DFT results

Crystal  Symmetry  System  Method  Remark  Result
Mg6S2Se3Te  P3m1  neutral vacancy on the Mg sublattice (next to 3 Se and 1 Te), 48-atom host supercell  AM05  doubtful  total spin magnetic moment of the cell 0.258 μB; maximum site-projected spin moment 0.186 μB
SiGe  P3m1  P substituting for Si (site 4 of 4), 1 in 16  DFT-PBEsol  doubtful  total spin magnetic moment of the cell 0.494 μB; maximum site-projected spin moment 0.020 μB
calcium cobalt phosphide (CaCo2P2)  I4/mmm  neutral P-on-Co antisite defect, 25-atom host supercell  DFT (LDA)  doubtful  total spin magnetic moment of the cell 4.017 μB
Al2TaNbO8  P1  F substituting for O (site 4 of 8), 1 in 24  DFT-PBE  -  total spin magnetic moment of the cell 1 μB; maximum site-projected spin moment 0.696 μB
KNaSe  F-43m  P substituting for Se, 1 in 8  r2SCAN+D3(BJ)  -  total spin magnetic moment of the cell 1 μB; maximum site-projected spin moment 0.613 μB
WMoS2Se2  P-6m2  Sc-on-Mo substitution, 1 in every 4 substituted  r2SCAN+rVV10  doubtful: the moment doesn't fit the electron count, so bands are partly filled on this k-mesh  total spin magnetic moment of the cell 0.771 μB; maximum site-projected spin moment 0.183 μB
Zn6S2Se3Te  P3m1  As-on-Se substitution (site 1 of 3), 1 in every 9 substituted  DFT (LDA)  doubtful  total spin magnetic moment of the cell 0.000 μB; maximum site-projected spin moment 0.000 μB
2H-MoS2  P63/mmc  Bi substituting for S, 1 in 16  DFT (LDA)  doubtful: the moment doesn't fit the electron count, so bands are partly filled on this k-mesh  total spin magnetic moment of the cell 0.681 μB; maximum site-projected spin moment 0.094 μB
SrFe2HfO6  R3  neutral Sr vacancy, 40-atom cell  DFT-r2SCAN  -  total spin magnetic moment of the cell 1.999 μB; maximum site-projected spin moment 3.980 μB
CrOCl (chromium(III) oxychloride)  -  neutral vacancy on the Cl sublattice in a sheet, 24-atom host supercell  vdW-DF-C09  -  total spin magnetic moment of the cell 25 μB; maximum site-projected spin moment 3.204 μB
BeZnO2  I-42d  Ag substituting for Zn, 1 in 10  PBE+D3(BJ)  -  total spin magnetic moment of the cell 0.999 μB; maximum site-projected spin moment 0.322 μB
GeSi2N4  I-42d  In-on-Si substitution, 25% In-doped  vdW-DF-cx  -  total spin magnetic moment of the cell 0.999 μB; maximum site-projected spin moment 0.197 μB
MnS (manganese(II) sulfide)  R-3m  Fe-on-Mn substitution, 1 in every 14 substituted  LDA (VWN)  -  total spin magnetic moment of the cell 1 μB; maximum site-projected spin moment 4.074 μB
strontium copper oxide (SrCu2O2)  I41/amd  F-on-O substitution, 12.5% F-doped  DFT-PBE  -  total spin magnetic moment of the cell 0.931 μB; maximum site-projected spin moment 0.130 μB
cuprite copper(I) oxide  -  Co-on-Cu substitution, 1 in every 16 substituted  AM05  -  total spin magnetic moment of the cell 2 μB; maximum site-projected spin moment 1.760 μB
TiSiN2O  Cc  neutral N vacancy (next to 2 Si and 1 Ti), 30-atom cell  vdW-DF-C09  -  total spin magnetic moment of the cell 1 μB; maximum site-projected spin moment 0.429 μB